We ran HSE06-D3(BJ) on r2SCAN+rVV10 geometries on one He atom on free-standing graphene with a four-atom hole (one C and its three neighbours) (remark: r2SCAN+rVV10 missed its lab check on the few such cases measured; partly strain, at r2SCAN+rVV10's lattice constant) and found that its ΔE_TS for permeation (vs. free gas) is 0.63 eV and its permeation barrier from the physisorbed state is 0.65 eV.

We ran rev-vdW-DF2 on r2SCAN+rVV10 geometries on one HF molecule on free-standing pristine monolayer InSe (remark: r2SCAN+rVV10 missed its lab check on the few such cases measured; bonds of the sheet break open; the molecule splits and forms again on the way; partly strain, at r2SCAN+rVV10's lattice constant) and found that its ΔE_TS for permeation (vs. free gas) is 1.45 eV and its permeation barrier from the physisorbed state is 1.60 eV.

We ran HSE06-D3(BJ) on r2SCAN+rVV10 geometries on one H2O molecule on free-standing monolayer h-BN with a triangular 16-atom hole (ten B and six N) whose 12 rim atoms are replaced by O (inequivalent top and bottom sides of the relaxed defect, top assigned to one of them by convention) (remark: r2SCAN+rVV10 missed its lab check on the few such cases measured; partly strain, at r2SCAN+rVV10's lattice constant; only a gas that has settled in a well meets a barrier) and found that its ΔE_TS for permeation (vs. free gas) is -0.264 eV.